Computed values

rev-vdW-DF2 predicts that the transition state for diffusion of O into the N-terminated ε-TaN(10-11) surface (1.2 O/nm², most stable subsurface site at depth ≤ 2.15 Å ↔ most stable site at depth 2.15–4.3 Å) (remark: the saddle leads to a state with a displaced host atom) has a vibrational frequency of O in the fixed host (lower of two modes across the path) of 450 cm⁻¹ and a vibrational frequency of O in the fixed host (higher of two modes across the path) of 682 cm⁻¹.